crystal & case & theory & remark & log₁₀ of the uptake-rate ratio of Cu(111) to hydroxylated Si₃N₄ at 250 °C & log₁₀ of the uptake-rate ratio of Cu(111) to hydroxylated Si₃N₄ at 350 °C \\
\hline
clean Cu(111) versus β-Si₃N₄(0001) with surface densities of 6.0 nm⁻² OH and 6.0 nm⁻² NH & initial uptake of tetraisopropoxohafnium with no inhibitor, precursor at 10 Pa & transition-state theory on optB88-vdW//r2SCAN+rVV10 (no better than guessing on published processes) & r2SCAN+rVV10 missed its lab check on sticking probabilities; first steps on ideal surfaces, not a film's selectivity; the slab has a lower form; this approach missed its lab check on selectivity; uptake on Cu(111) may be too high & -0.1 & -0.8 \\